{"formula": "La4N4Th", "sg": "R-3m", "xc": "r2SCAN", "theoretical density [g cm⁻³]": 7.46, "decomposition energy ΔEd (compound minus competing phases) [meV/atom]": 6, "E_coh [eV per atom]": 5.98, "electronic DOS g(EF) [per eV per atom]": 0.35}
{"formula": "IrSr3", "sg": "Cmcm", "xc": "r²SCAN+rVV10", "volume [Å³/atom]": 35.8}
{"formula": "CaScSb", "sg": "I4/mmm", "case": "(001) surface, slab: large", "xc": "r2SCAN", "meta-GGA (r2SCAN) adsorption energy for *O [eV]": -0.49}
{"formula": "CSbTi3", "sg": "Cmcm", "xc": "r2SCAN", "G [GPa]": 74, "Young's modulus [GPa]": 189}
{"formula": "GeSb6Ti10", "sg": "P-31m", "case": "(2-1-12) surface plane", "xc": "r2SCAN", "vacuum work function [eV]": 4.05}
{"formula": "As8O32SnSr3Zr4", "sg": "Cm", "xc": "r²SCANh", "calculated bandgap energy [eV]": 4.74}
{"formula": "Bi2OSe2", "sg": "P4/nmm", "xc": "r²SCAN+D4", "theoretical density [g cm⁻³]": 8.20, "decomposition energy ΔEd (compound minus competing phases) [meV/atom]": 30}
{"formula": "O7Si2Ti2", "sg": "C2/m", "xc": "r2SCAN", "G [GPa]": 75, "Young's modulus [GPa]": 197}
{"formula": "eta-carbide-type OPd2Zr4", "xc": "PBEsol", "magnetic moment per atom [μB/atom]": 0.00}
{"formula": "BSe3Tl", "sg": "Cc", "case": "(010) surface plane", "xc": "r2SCAN", "valence band maximum below the vacuum level [eV]": 4.68}
{"formula": "MoN2Y", "sg": "Pnma", "case": "(104) surface plane", "xc": "r2SCAN", "surface formation energy [J/m^2]": 1.97}
{"formula": "MgZrO3", "sg": "R3c", "case": "(11-26) surface", "xc": "r²SCAN+rVV10", "surface formation energy [J/m^2]": 1.98}